Compound, Space group, System, Theory, Hole mass (harmonic mean over directions) [m_e]
SnSi₁₃, R3, -, DFT (LDA), 0.220
PbRbI₂Br, Pmmm, at 6 GPa, DFT-r2SCAN, 0.256